First-principles data

* PtIn2 (space group Fm-3m), (111) surface: learned potential, on a structure that it relaxed and DFT didn't adsorption energy of COOH by a learned potential, which relaxed the structure -0.43 eV, adsorption energy of HCOO by a learned potential, which relaxed the structure -0.89 eV, adsorption energy of COOH less that of HCOO by a learned potential, which relaxed the structure 0.46 eV